Calculations on wurtzite CdS with HSE06 yield a least vertical distance from the electrons' band to the next, near its edge, in HSE06, up to 5 eV of 1.55 eV.
With HSE06, we obtain for TlPbBiMg3In2O12 (space group R3) (carriers: electrons) a least vertical distance from the electrons' band to the next, near its edge, in HSE06, up to 5 eV of 1.87 eV.